Simulation summary

Ba2AuAs (Fm-3m) by vdW-DF2 → cell volume per atom 35.1 Å³/atom
anatase (titanium dioxide), -0.75% uniaxial deformation along [100] by PET-MAD-S 1.6+D3(BJ) (machine-learned potential) → strain energy 0.539 meV per atom, σ (uniaxial, tension positive) -1.939 GPa
YSc4AlN6 (No. 164) by r²SCAN (remark: without LO-TO splitting) → highest-frequency Γ mode without LO–TO splitting 688 1/cm
gallium antimonide by B1WC → cell volume per atom 28.0 Å³/atom